Calculated properties

orthorhombic GeSi8C3 (#25) by revTPSS → electronic density of states near the Fermi level (within about 0.4 eV) 0.116 states/eV per atom
trigonal CoTiSi (#157) by HSE → electronic density of states near the Fermi level (within about 0.4 eV) 0.330 states/eV per atom
cubic ordered CsCl0.75Br0.25 (#221), Se on the Br site (Se(Br)), 1 out of 4 by RS-DDH → total magnetic moment per cell 1 μ_B, highest spin moment of any atom 0.513 μ_B
TaNiGe (Pnma), (001) surface, 14.2 Å film by r²SCAN → average nearest-neighbor distance 2.450 Å, film thickness (nucleus to nucleus) 13.14 Å, minimum interatomic distance 2.332 Å
PtAg (P4/nmm) by EAM (force field) → V/N 15.8 Å³ per atom
L12 Pt3Ti, Li on the Pt site (Li(Pt)), 1 out of 24 by GGA-PBEsol → substitutional energy 0.57 eV
tetragonal GaZn2Ir2 (#127), Al on the Zn site (Al(Zn)), 1 out of 12 by r²SCAN → unit-cell edge length a 6.295 Å, unit-cell parameter c 3.851 Å, average of the 15 shortest interatomic distances from the doping site 2.965 Å, relative change in mean atomic volume -0.173 %
tetragonal InRu4Sc5 (#123), (110) surface, thickness t = 6.8 Å by r²SCAN → electronic density of states near the Fermi level (within about 0.2 eV) 0.923 states/eV per atom